Computed values

DFT-r2SCAN run on K2Ag2Cd2Se3S (P1) finished: average distance from S to its 3 nearest neighbors = 2.527 angstrom
PET-OMat-S (machine-learned potential) run on ZrTiZn (I4mm) finished: volume = 18.4 Å^3/atom
DFT-PBEsol run on BaTl2Te4 (Cccm) finished: formation energy = -0.55 eV atom⁻¹
DFT-PBEsol run on SrSiSn3 (Fmm2) finished: formation energy = -0.21 eV atom⁻¹
BEEF-vdW run on VRe2 (I4/mmm) finished: electronic density of states near the Fermi level (within about 0.2 eV) = 0.763 states/eV per atom, mean Fermi velocity ⟨v_F⟩ = 5.615 10⁵ m/s
r2SCAN+D4 run on Sb2STeSe (P2/m) finished: formation energy referenced to the R-3m phases of Sb2STe2 and Sb2SSe2 = 2.885 meV atom⁻¹
DFT-PBEsol run on MgHg5Se4Te2 (P3m1) finished: bulk modulus K = 46 GPa
MS1 run on MgLa2SiO6 (C2/m), on the lattice of MgLa2TiO6 finished: calculated band gap = 4.32 eV
PBEsol+DMFT run on TiZrTa2N4 (Pmm2) finished: largest paramagnetic-state d-shell local moment at long times = 0.120 Bohr magnetons, largest instantaneous d-shell magnetic moment = 1.441 Bohr magnetons, effective mass enhancement = 1.075
optB88-vdW run on CdHg4Se2STe2 (Cm) (remark: doubtful: it includes the strain energy of another functional's geometry) finished: formation energy referenced to the Cm phases of CdHg4Se3Te2 and CdHg4S3Te2 = 2.319 meV atom⁻¹
DFT-r2SCAN run on Na2LiLu3S6 (C2/m) finished: volume = 20.9 Å^3/atom
DFT-PBEsol run on Ra2ZnTeO6 (Fm-3m) finished: ν_H = 0.340
DFT-HSE06 run on Mg2Zn3S3Se2 (Cm) finished: Γ-point frequency of the computational cell's topmost phonon branch = 359.7 1/cm, formation energy referenced to the Cm phases of Zn5S3Se2 and Mg5S3Se2 = 22.01 meV atom⁻¹
GAM run on CsTaF3 (Pm-3m) finished: formation energy = -1.68 eV atom⁻¹
SevenNet-0 (machine-learned potential) run on Nb2Cr3Mo (R-3m) finished: volume = 14.8 Å^3/atom
PBE0-1/3 run on CsKFeGeTe4 (I222) finished: calculated band gap = 2.50 eV
DFT-HSE06 run on ScCo4Zn (F-43m) finished: wavenumber of the lowest-lying optical phonon at the Brillouin zone centre (negative if imaginary) = 116.2 1/cm
DFT (LDA) run on Ti2SiC (P4/mmm) (remark: without LO-TO splitting) finished: ω_max(Γ) = 561 1/cm
DFT (LDA) run on Y2TeSeF2 (C2/m), +1% biaxial strain in the (010) plane finished: volume = 21.6 Å^3/atom
DFT-HSE06 run on Ti6MoWCo4 (I4/mmm) finished: calculated band gap = 0.00 eV
DFT-HSE06 run on Ba3InO (Pm-3m), +2% biaxial strain in the (001) plane finished: calculated band gap = 0.00 eV
DFT-HSE06 run on Pd8Te (I4/mmm), +1% uniaxial strain along [001] finished: calculated band gap = 0.00 eV
DFT-PBEsol run on InFeF6 (P-1), -1% uniaxial strain along [11-20] finished: Γ-point frequency of the computational cell's topmost phonon branch = 591.5 1/cm, maximum local spin moment = 4.039 Bohr magnetons, strain energy per atom = 0.116 meV atom⁻¹, longitudinal stress in uniaxial tension (+) or compression (−) = -0.271 GPa
DFT-HSE06 run on Ba2ScAsO6 (Fm-3m) finished: calculated band gap = 4.64 eV
DFT-r2SCAN run on NbS (P-6m2) finished: intrinsic resistivity at 300 K = 18.6 μΩ cm
DFT-PBEsol run on Rb2AuCuSe2 (C2/m) finished: static k value = 8.6
SCAN run on HfNbNiSi3 (Amm2) finished: electronic density of states near the Fermi level (within about 0.2 eV) = 0.467 states/eV per atom
DFT-PBEsol run on SnIn (C2/m) finished: volume = 26.1 Å^3/atom
DFT-r2SCAN run on LuRhF6 (R-3) finished: volume = 14.3 Å^3/atom
DFT-PBEsol run on Y2Hf2O7 (C2/m) (remark: without LO-TO splitting) finished: ω_max(Γ) = 859 1/cm
DFT (LDA) run on Y6In2GaP3 (C2/m), -0.5% biaxial strain in the (010) plane finished: electronic density of states near the Fermi level (within about 0.4 eV) = 0.514 states/eV per atom
SevenNet-l3i5 (machine-learned potential) run on Pd8Ag (I4/mmm) finished: polycrystalline shear modulus in the Voigt-Reuss-Hill approximation = 46.91 GPa, Hill Young's modulus E_H = 128.1 GPa, c11 = 241.6 GPa, c12 = 92.42 GPa, c13 = 141.6 GPa, c33 = 190.2 GPa